Gd$_{2}$Y$_{2}$O$_{4}$TeF$_{2}$ in I4/mmm
functional: DFT-HSE06
maximum local magnetic moment: 6.86 Bohr magnetons
volume magnetization μ$_{0M}$: 0.00 T
energy advantage of parallel spin alignment over the best alternative arrangement: -2 meV per magnetic atom

Li6TaTe4I3 in R3, temperature: 300
functional: Boltzmann equation in the hybrid HSE06
mean phonon thermal conductivity at room temperature from Boltzmann transport with the HSE06 hybrid functional: 1.22 W m-1 K-1
smallest eigenvalue of κ$_{lat}$ (HSE06, phonon BTE, T = 300 K): 1.21 W m-1 K-1
κ$_{L}$ anisotropy (max/min) at room temperature from the HSE06 phonon BTE: 1.01
mode-averaged phonon linewidth normalized by frequency at room temperature with the HSE06 hybrid functional: 4.3 %
coherence fraction κ$_{C}$/κ$_{L}$ at room temperature (HSE06, BTE): 9.75 %